ZnNi<sub>4</sub>O<sub>5</sub> (No. 71), +3% isotropic strain within the (001) plane
functional: PBE
longest Ni–neighbour distance in the first coordination sphere: 2.183 Å
ε<sub>⊥</sub> (normal to the (001) plane): -2.978 %

InSc<sub>5</sub>Y<sub>2</sub>N<sub>8</sub> (No. 65), shear strain of +1.5% between the [010] and [001] directions
functional: PET-OMat-S (machine-learned potential)
E<sub>strain</sub>: 1.136 meV atom⁻¹
stress in shear: 1.921 GPa

Hf<sub>3</sub>W<sub>4</sub>Si<sub>5</sub> (No. 8)
functional: PET-OMAD-S (machine-learned potential)
mean atomic volume: 16.3 Å³ per atom

alpha-titanium
functional: LDA
lowest zone-center optical phonon frequency (negative if imaginary): 116.2 cm-1